Calculated properties

DFT-r2SCAN run on ordered Mg0.5Cd0.5Se [P4/mmm] (remark: doubtful: the gap is so narrow that the bands may be crossed or inverted) finished: calculated electronic band gap = 0.0 eV